Simulation summary

[HSE06] tetragonal Bi2O2Te [#139]: formation energy from the elements = -0.82 eV per atom
[r2SCAN+rVV10] tetragonal Co4FeMn3 [#123]: elongation of the Wulff polyhedron = 1, flatness of the equilibrium crystal shape = 1.013, mean specific surface energy of the Wulff polyhedron = 2.87 J m-2, formation energy at a particle size of 5 nm = 0.084 eV per atom, Wulff crystal sphericity = 0.98
[r2SCANh] triclinic Ti7SiC16O48 [#2]: theoretical electronic band gap = 3.34 eV
[r²SCAN] triclinic Fe13Ge2 [#2], (010) facet: WF = 4.26 eV
[r2SCAN+rVV10] orthorhombic YSBr [#59]: formation energy from the elements = -2.30 eV per atom
[r2SCANh] Ag4ZrIr3(SO4)8 [P-1]: density ρ = 4.86 g/cm³, E_hull (compound itself excluded from the hull) = 43 meV atom⁻¹
[r2SCANh] SrCa7Ge16O40 [Cm]: total magnetic moment per atom = 0.00 Bohr magnetons per atom
[HSE06] tetragonal Al8GaAg2LuS16 [#119]: total magnetic moment per atom = 0.00 Bohr magnetons per atom
[r²SCAN] tetragonal ZnPd15Th4 [#123], point defect Ni_i (remark: with the framework broken): binding energy of a single interstitial Ni atom = -1.26 eV
[r²SCAN] rhombohedral PtFe8Nb3 [#160]: volume per atom = 13.3 A^3/atom
[G0W0@r2SCAN] monoclinic BeZnSi2N4 [#7]: theoretical Eg^G₀W₀ = 6.60 eV
[r2SCAN+rVV10] orthorhombic Bi2Ba3O [#63]: volume per atom = 35.1 A^3/atom
[r2SCAN+U+rVV10] tetragonal NiBiO4 [#109], (310) facet (remark: may be polar): surface energy per unit area = 0.97 J m-2
[r²SCAN] cubic Al2Nb3N [#213], (110) facet: surface energy per unit area = 2.31 J m-2
[r²SCAN] tetragonal BeHg3Te4 [#121]: density ρ = 7.35 g/cm³, E_hull (compound itself excluded from the hull) = 18 meV atom⁻¹, E_coh = 2.03 eV per atom
[r²SCAN] NaPd3InSn [P3m1], neutral Pd vacancy: vacancy-induced change in total magnetic moment = 0.00 Bohr magnetons
[r²SCAN] hexagonal CuTb3GeSe7 [#173], (10-10) facet: adsorption energy of the undissociated H2 molecule with the r²SCAN meta-GGA = -0.21 eV
[r²SCAN] hexagonal Mo15Se19 [#176]: total magnetic moment per atom = 0.00 Bohr magnetons per atom
[HSE06] monoclinic TaHoCa2O6 [#14] (remark: 4f moments left out): total magnetic moment per atom = 0.00 Bohr magnetons per atom
[r2SCAN+U] orthorhombic Fe2Sr3O5 [#71], (001) facet: CO adsorption energy (ΔE_ads) at a cationic metal or metalloid center = -0.31 eV
[r²SCAN] VCoP [Pnma], (210) surface (remark: on (210), N next to V, H to Co and V): r2SCAN E_act for NH3_ads dissociation = 1.11 eV, NH3 dissociated-state energy with the fragments next to each other (r2SCAN meta-GGA) = -1.36 eV, r2SCAN transition-state energy for NH3 dissociation = -0.051 eV
[r²SCAN] cubic In3Mg [#221], (111) facet (remark: on (111), next to In and Mg): H2O dissociated-state energy with the fragments next to each other (r2SCAN meta-GGA) = -0.33 eV
[r²SCAN] tetragonal CuPdSc2 [#123]: formation energy from the elements = -0.59 eV per atom
[r²SCAN] tetragonal Zn4Pt2Pr [#136] (remark: 4f moments left out): total magnetic moment per atom = 0.00 Bohr magnetons per atom